Simulation summary

r²SCAN+rVV10 gives the band of the O-H stretch of hydrogen-bonded OH bonded to Si (one mode per cell) at the reacting site after the step O-H* + O-SiMe2(NMe2)* → (O)2SiMe2* + HNMe2 (earlier: SiMe2(NMe2)2 binds at O-H and loses NMe2 as HNMe2) on amorphous SiO$_2$ surface model (OH coverage = 4.1 nm⁻²) (1.5 nm² per periodic cell) (remark: such values missed their lab check in r2SCAN+rVV10; one small patch, and a learned potential made the glass; the product may have lower forms) a ν̃_harm of 3561 1/cm and a ν̃_harm with H replaced by ²H of 2595 1/cm.
rev-vdW-DF2//r²SCAN+rVV10 gives the reaction Hthd → thd* + H* (by O-H scission, opening one of the surface's Si-N bonds; Hthd = 2,2,6,6-tetramethyl-3,5-heptanedione (enol)) on amorphous Si$_3$N$_4$, surface groups: 4.3 NH$_2$/nm² + 4.3 NH/nm² (in-plane cell area 2.33 nm²) (remark: r2SCAN+rVV10 missed its lab check on barriers; its edge-sharing tetrahedra may be unusually reactive; one patch of a glass that a learned potential made; the slab has a lower form) an E$_{TS}$ − E$_{IS}$, with the adsorbed state as initial state (IS) of 0.46 eV and an E$_{TS}$ − E(separated reactants) of -0.26 eV.